monoclinic La₄GePTe₂ (space group P2/m, monoclinic)
functional: DFT (PBEsol)
volume: 30.4 Å³ per atom

tetragonal TiRhCoTl (space group I4̄m2, tetragonal), with the lattice vectors of TiRhCoCd
functional: DFT (PBEsol)
bulk modulus: 228 GPa

beta1-Cu₃Al (space group Fm3̄m, cubic)
functional: HSE06 hybrid DFT
computed band gap: 0.00 eV

Ti3O (space group R32), at 6 GPa
functional: r2SCAN meta-GGA
change in volume: -3.345 %

Sc4AuAg2Cd (space group R-3m)
functional: DFT (PBEsol)
bulk modulus: 93 GPa

TaNbNi (space group Fmmm)
functional: HSE06 hybrid DFT
lowest optical phonon at the zone centre (negative if imaginary): 41.37 cm⁻¹

trigonal Ir₂CoPdSi₂ (space group P3m1, trigonal), -2% (0001) biaxial strain
functional: optB88-vdW
net magnetic moment: 0.12 μB per atom

tetragonal BaPb₂GaO₄F (space group I4/mcm, tetragonal)
functional: SevenNet-l3i5+D3(BJ) (machine-learned potential)
lowest optical phonon at the zone centre (negative if imaginary): -53.69 cm⁻¹